Calculated properties

Within r²SCAN + T-matrix, P on the Se site in cubic ZnSe (charge -1) (remark: not checked against measurements; the defect's scattering is probably a little low; a charged defect's resonance can depend on the cell's size) is found to have a frequency of the lowest phonon-scattering resonance, sharp or broad, determined from scattering phase shifts of 2.9 THz. Br on the N site in wurtzite AlN (charge +2) was studied in r²SCAN + T-matrix (remark: not checked against measurements; the defect's scattering is probably a little low; a charged defect's resonance can depend on the cell's size), where its frequency of the lowest phonon-scattering resonance, sharp or broad, determined from scattering phase shifts equals 4.4 THz. P at an interstitial site in wurtzite GaN (neutral, 1 unpaired electron) was studied in PBEsol (partly with r²SCAN force constants) + T-matrix (remark: not checked against measurements; leaves out scattering by the defect's spin or reorientation; from a small supercell, whose images affect the defect strongly), where its frequency of the lowest phonon-scattering resonance, sharp or broad, determined from scattering phase shifts equals 3.1 THz. H on the C site in 4H-SiC (4H polytype, quasi-cubic (k) C site, charge +1, H relaxed off the site) was studied in PBEsol (partly with r²SCAN force constants) + T-matrix (remark: not checked against measurements; the defect's scattering is probably a little low; a charged defect's resonance can depend on the cell's size; from a small supercell, whose images affect the defect strongly; rough, as an atom is too loosely held to be harmonic), where its frequency of the lowest phonon-scattering resonance, sharp or broad, determined from scattering phase shifts equals 3.7 THz. Within HSE06 (partly with r²SCAN force constants) + T-matrix, substitutional Au in cubic diamond (C) (neutral, 3 unpaired electrons) (remark: not checked against measurements; leaves out scattering by the defect's spin or reorientation; from a small supercell, whose images affect the defect strongly) is found to have a frequency of the lowest phonon-scattering resonance, sharp or broad, determined from scattering phase shifts of 4.6 THz. Bi on Ge's site in diamond-cubic Ge in Fd-3m (charge +1) was studied in PBEsol (partly with r²SCAN force constants) + T-matrix (remark: not checked against measurements; the host's gap nearly or wholly closes in this functional), where its frequency of the lowest phonon-scattering resonance, sharp or broad, determined from scattering phase shifts equals 1.5 THz. Within HSE06 (partly with r²SCAN force constants) + T-matrix, B on the O site in wurtzite BeO (charge -3) (remark: not checked against measurements; the defect's scattering is probably a little low; a charged defect's resonance can depend on the cell's size) is found to have a frequency of the lowest phonon-scattering resonance, sharp or broad, determined from scattering phase shifts of 7.2 THz.